DFT results

compound, space group, case, theory, remark, result
ZrSn2Se4, No. 12, -, "derived from AMSET without the carriers' screening of phonons (r2SCAN's bands fitted to HSE06's, with spin-orbit coupling), and from the phonons' Boltzmann equation (r2SCAN+rVV10)", -, peak figure of merit with electrons at 900 K for the lattice scaled from 300 K 0.99
NdBi2, No. 63, -, r2SCAN+rVV10, -, density 10.18 g/cm³; energy above competing phases 32 meV/atom; states at Fermi level 0.42 per eV per atom
KBa3Ca12Nb16O48, Fm-3, -, DFT (r2SCAN), -, bulk modulus 186 GPa
Na3CaFe2(PO4)3, Cmcm, -, r2SCAN+U, -, bulk modulus 96 GPa
MgVO2, No. 123, temperature: 300, Boltzmann equation in r2SCAN+U, -, "mean width of the phonons, as a share of their frequency, in r2SCAN+U at 300 K 0.8 %; share of the lattice thermal conductivity that is tunnelling between modes at 300 K by the Boltzmann equation in r2SCAN+U 1.51 %"
K2Ba7(O2)8, No. 2, -, hybrid DFT (HSE06), -, net moment 0.00 μB/atom
BaCaMgTe3, No. 160, -, DFT (r2SCAN), -, volume 37.2 Å³/atom
TaWPS, Pmm2, -, DFT (r2SCAN), -, density 11.87 g/cm³; energy above competing phases 261 meV/atom; cohesive energy 6.16 eV/atom; states at Fermi level 0.49 per eV per atom
NaCuMn4Te6, Cm, -, DFT (r2SCAN), -, net moment 1.50 μB/atom
SnGeO4, Cmmm, (100) surface, DFT (r2SCAN), -, ionization energy 7.61 eV
ZnSi2PN5, P21, (30-1) surface, DFT (r2SCAN), -, surface energy 1.59 J/m2
Ag2HgAsP, Cmc21, -, DFT (r2SCAN), -, volume 23.6 Å³/atom
NiB12, No. 166, -, DFT (r2SCAN), -, net moment 0.00 μB/atom
Na3BeF5, No. 215, -, DFT (r2SCAN), -, calculated band gap 6.54 eV
gallium sesquiselenide(401) slab, No. 12, -, DFT (r2SCAN), perhaps lowered by a distortion, surface energy 0.16 J/m2
Mn6Co5Ge, Cmmm, -, DFT (r2SCAN), -, net moment 2.21 μB/atom